crystal; symmetry; system; functional; result
NaHf2VF11; C2/m, no. 12; Br atom occupying a F lattice site (site 1 of 5), on 1 of 22 sublattice sites; r²SCANh; "calculated ε(lowest unoccupied) − ε(highest occupied) 3.133 eV; cell spin magnetic moment 6 μB; maximum local spin moment 2.449 μB"
AsTe2; P21; P substituting for Te (site 2 of 4), 1 in 24; r²SCAN+D3(BJ); calculated ε(lowest unoccupied) − ε(highest occupied) 0.000 eV
In2Ga2S3Se3; R3, no. 146; -; N12; calculated ε(lowest unoccupied) − ε(highest occupied) 0.000 eV
Ni5GaSe2; -; neutral Se-on-Ga antisite in a sheet, 32-atom cell; DFT (PBEsol); calculated ε(lowest unoccupied) − ε(highest occupied) 0.000 eV